Simulation summary

Formula, Symmetry, Theory, Remark, Result
LiSr4AsSe3, "P3m1, No. 156", r2SCAN, the crystal is unstable, reaction energy for loss of selenium as a solid 4.67 eV per atom
TlYSe2, "P6_3/mmc, No. 194", r2SCAN+rVV10, -, reaction energy for loss of selenium as a solid 1.88 eV per atom; first-step mass loss due to Se release 8.8 %
TlY3Se5, "P2_1/m, No. 11", r2SCAN+rVV10, the crystal is unstable, reaction energy for loss of selenium as a solid 1.23 eV per atom
Cs2Ni3Se4, "Fmmm, No. 69", r2SCAN, -, reaction energy for loss of selenium as a solid 1.07 eV per atom; first-step mass loss due to Se release 31.3 %
Zr3Se4S2, C2/m, r2SCAN, -, reaction energy for loss of selenium as a solid 1.10 eV per atom; first-step mass loss due to Se release 8.1 %
AgScTi2Se6, "P-31m, No. 162", r2SCAN+D4, the crystal is unstable, reaction energy for loss of selenium as a solid 0.08 eV per atom
LiYSe2, R-3m, r2SCAN, -, reaction energy for loss of selenium as a solid 3.15 eV per atom; first-step mass loss due to Se release 6.2 %